DFT results

formula	symmetry	system	experiment	method	remark	result
ZrTe3	P21/m	-	-	rev-vdW-DF2	-	DOS within ~0.2 eV of E_F 0.336 states/eV per atom
Cs2KAsF6	Fm-3m	-	-	r2SCAN meta-GGA	-	Voigt–Reuss–Hill shear modulus 17.84 GPa; Young's modulus (Voigt–Reuss–Hill average) 46.30 GPa; elastic stiffness c11 75.63 GPa; elastic stiffness c12 19.31 GPa; elastic stiffness c44 13.04 GPa
palladium germanide (Pd7Ge)	Fm-3m	-	-	GFN1-xTB (tight binding)	without LO-TO splitting	top zone-centre optical mode 211 cm^-1
Ca2Ag intermetallic	I4/mcm	-	-	DFT (PBEsol)	-	DOS within ~0.2 eV of E_F 0.770 states/eV per atom
LiSb3O4F2	Amm2	-	-	DFT (PBEsol)	doubtful: two programs disagree under PBEsol	average volume per atom 15.6 Å3/atom
Al5PAs2Sb2	I-4m2	on the lattice of Ga5PAs2Sb2	-	DFT (PBEsol)	-	bulk modulus 71 GPa
C4H12Cl2CoN20	P4nc	16 GPa	-	TASK	-	largest local magnetic moment (spin contribution) 0.917 Bohr magnetons
manganese aluminum titanium oxide (MnAl2TiO6)	R3	-	-	HSE06 hybrid DFT	not the ground state	Voigt–Reuss–Hill shear modulus 104.5 GPa; Young's modulus (Voigt–Reuss–Hill average) 270.0 GPa; elastic stiffness c11 402.8 GPa; elastic stiffness c12 182.8 GPa; elastic stiffness c13 113.1 GPa; elastic stiffness c33 339.8 GPa
lanthanum rhodium indium silicide (LaRhIn4Si2)	P4/mmm	-	-	PET-MAD-S 1.6 (machine-learned potential)	-	formation energy per atom -0.44 eV atom⁻¹
SnGe2Si2	Imm2	-	-	PET-OMat-S (machine-learned potential)	-	average volume per atom 24.6 Å3/atom
zirconium iridium germanide (Zr4Ir7Ge6)	Im-3m	-	-	DFT (PBEsol)	-	average volume per atom 15.9 Å3/atom
HfZr2CrC4	P1	P1 order	-	MACE-MPA-0 (machine-learned potential)	-	Voigt–Reuss–Hill shear modulus 144.4 GPa; Young's modulus (Voigt–Reuss–Hill average) 352.9 GPa; maximum phonon frequency at Γ (simulation cell) 699.2 cm^-1; total energy with respect to the C2/m-ordered phase 8.409 meV/atom; Poisson's ratio (Voigt–Reuss–Hill average) 0.222; aggregate compressional wave velocity V_P 7.145 km s⁻¹
BaCuTe2	P4/nmm	+1% biaxial strain in the (001) plane	-	v2-sregTM	-	DOS within ~0.2 eV of E_F 0.263 states/eV per atom
CaSeF	C2/m	-	-	HSEsol+SOC	-	average volume per atom 20.8 Å3/atom
Hf3STe5	P3m1	-	-	v2-sregTM	-	DOS within ~0.2 eV of E_F 0.226 states/eV per atom
Mn3FeCo2Ni6 intermetallic	Pmm2	+2% biaxial strain parallel to (001)	-	MEAM (force field)	-	E_strained − E_unstrained 8.525 meV/atom; mean in-plane stress σ_∥ (positive = tensile) 5.890 GPa
In3GaAs2Sb2	Pmm2	-	-	DFT (PBEsol)	-	average volume per atom 29.7 Å3/atom
WPt6Sn	P4/mmm	-	-	DFT (PBEsol)	-	DOS within ~0.2 eV of E_F 0.816 states/eV per atom; Voigt–Reuss–Hill shear modulus 71.36 GPa; Young's modulus (Voigt–Reuss–Hill average) 195.6 GPa; elastic stiffness c11 362.4 GPa; elastic stiffness c12 214.5 GPa; elastic stiffness c13 196.3 GPa
SbAs3Se6	P21/m	+0.8% uniaxial strain along [100]	-	rev-vdW-DF2	-	computed band gap E_g 0.49 eV
TaW3 intermetallic	Immm	-1.5% biaxial strain parallel to (100)	-	r2SCAN meta-GGA	-	average volume per atom 16.1 Å3/atom
Fe3Al	I4/mmm	-3% biaxial strain in the (001) plane	unstrained Fe3Al (Fm-3m): saturation moment per atom = 1.3 μB	vdW-DF-cx	-	magnetization M 1.50 μB per atom
lead zinc oxide (PbZn2O3)	Immm	5 GPa	-	r²SCAN+D3(BJ)	-	average volume per atom 12.0 Å3/atom
Ag2BiGaSe4	C2/m	-	-	PET-OMat-S (machine-learned potential)	-	average volume per atom 22.9 Å3/atom
Zr2N2O	I4/mmm	+1% biaxial strain in the (100) plane	-	DFT (PBEsol)	-	low-frequency dielectric constant 15.0
ordered Sn3.5Ge2.5C	Cm	-	-	r2SCAN meta-GGA	-	formation energy per atom 0.40 eV atom⁻¹
Ir2Ni2GeSi	P4mm	-	-	DFT (PBEsol)	-	average volume per atom 12.6 Å3/atom
LiCdBN2	I-4m2	-	-	DFT-LDA	-	average volume per atom 14.3 Å3/atom
lead magnesium fluoride (PbMgF4)	Cmcm	-	-	DFT (PBEsol)	-	formation energy per atom -2.89 eV atom⁻¹
V3IrRh intermetallic	Cmcm	-	-	optB88-vdW	-	DOS within ~0.4 eV of E_F 1.035 states/eV per atom
strontium copper manganese germanide (SrCuMnGe2)	I-4m2	[001] axis strained uniaxially by +3%	-	DFT (PBEsol)	-	DOS within ~0.2 eV of E_F 0.550 states/eV per atom; spin polarization P close to the Fermi level -4.72 %; largest local magnetic moment (spin contribution) 3.148 Bohr magnetons; spin-orbit-induced magnetic anisotropy energy (positive for an easy axis) -0.011 meV/atom; MAE per unit volume (positive for easy-axis anisotropy) -0.096 MJ/m³; orbital magnetic moment of the most magnetic element 0.013 Bohr magnetons
silver copper gallium telluride (AgCu2GaTe4)	I-42m	-	-	SevenNet-0 (machine-learned potential)	-	bulk modulus 46 GPa
Ti4AlC2Se	P-6m2	-	-	PET-MAD-S 1.6 (machine-learned potential)	-	Voigt–Reuss–Hill shear modulus 114.5 GPa; Young's modulus (Voigt–Reuss–Hill average) 268.9 GPa; elastic stiffness c11 279.2 GPa; elastic stiffness c12 60.92 GPa; elastic stiffness c13 73.92 GPa; elastic stiffness c33 265.0 GPa